Simulation summary

Task: estimate the DFT (PBE) result for trigonal Fe2PtNi9(0001) (P-3m1, #164) (6.2 Å thick film) (remark: doubtful).
Answer: magnetic moment 1.1 μB per atom

Task: estimate the DFT (PBEsol) result for triclinic HfTiV2O8 (P1, #1).
Answer: magnetic moment 0.2 μB per atom

Task: estimate the DFT (PBE) result for monoclinic Na6Mn2C2AsPO14 (Pm, #6).
Answer: magnetic moment 0.4 μB per atom

Q: What does optB86b-vdW give for α-iron sesquioxide(0001) (R-3c, #167) (8.8 Å thick film) (remark: doubtful: the cells may be in different spin or electronic states, so their differences needn't come from the stated change)?
A: The magnetic moment is 1.1 μB per atom.

Task: estimate the DFT (PBE) result for hexagonal CoCu(11-20) (P-6m2, #187) (12.3 Å thick film).
Answer: magnetic moment 0.8 μB per atom

Task: estimate the DFT (PBE) result for the (001) surface of Fe2RhCo (Cmcm) (6.2 Å film).
Answer: magnetic moment 2.2 μB per atom

Q: What does DFT (PBEsol) give for a (001)-oriented surface of orthorhombic iron monoboride (FeB) (Cmcm, #63) (7.4 Å thick film)?
A: The magnetic moment is 0.7 μB per atom.

Q: What does optB86b-vdW+U give for rutile VO2 (P42/mnm)?
A: The magnetic moment is 0.3 μB per atom.